Computed values

sapphire (alumina), Ta_Al center, best-case growth conditions for incorporation, μ_Ta = -0.03 eV and μ_Al = -1.7 eV with the elemental standard states as zero; r2SCAN with HSE06 band edges (remark: not checked against measurements); defect formation energy with E_F halfway between the VBM and CBM: 1.88 eV
free-standing (1̄11) slab of monoclinic (P21/c) ZrO₂ with 6 cation layers, Al-doped in the top cation layer, 2 Al on Zr sites and 1 oxygen vacancy per 44 Å², unpassivated; r2SCAN+rVV10 (remark: this method missed its lab check; the doped film is only metastable with the dopants in the middle); dopant site energy relative to the mid-film position (negative = more stable): -0.672 eV per Al
NiSi (Pnma), (102) surface, outer planes as cut: Ni/Si/Ni/Ni at depths of 0.0/0.1/0.6/1.3 Å, axes: 5.2 × 3.4 × 5.6 Å; rev-vdW-DF2 (remark: not checked against measurements); E_surf (at mid-range chemical potentials): 2.88 J/m^2; E_surf (Si-poor limit): 2.81 J/m^2; E_surf (Si-rich limit): 2.96 J/m^2
In-doped orthorhombic Pbcn HfO₂ with 6.25% of cation sites doped and charge-compensating O vacancies on 1.56% of O sites, fully relaxed Hf₃₀In₂O₆₃ supercell, one special quasi-random structure; HSE06 on r2SCAN+rVV10 geometries (remark: not checked against measurements); calculated VBM–CBM gap (counting any defect levels): 4.80 eV
the gas-phase dissociation Mo(NtBu)2(NH2)2 → Mo(NtBu)(NH2)2 + NtBu; r2SCAN-D4//ωB97X-D3(BJ) (remark: not checked against measurements; a ground state's spin is unsure); BDE(0 K): 5.04 eV
cuprite (cuprous oxide), Na_Cu center; HSE06; stable dopant charge state q (the only one): 0.00 e
bare AlN(10-10), band of the Al-N stretch of N bonded to Al and two C (mixed with the motion of the slab's own bonds; one mode per cell) at the reacting site after the step SiMe3(NMe2) → SiMe3* + NMe2*, 0.9 nm² cell; PBEsol (remark: the product may have lower forms); d_avg of the bonds involved in the stretching mode: 1.835 Å
a-InGaZnO (In:Ga:Zn = 3:1:1), Ga atom (bonded to 4 O and 1 H; to 4 O without the defect; 2.12 Å from the defect) at interstitial H (charge -1; as H on metal; nearest metals Ga at 1.6 Å, Ga at 2.1 Å, Ga at 3.1 Å, In at 3.2 Å and In at 3.2 Å); r2SCAN (remark: such values missed their lab check; a learned potential made the glass; usually not the lowest form at this charge); C_Q(⁷¹Ga): -16.0 MHz; quadrupole asymmetry parameter η: 0.60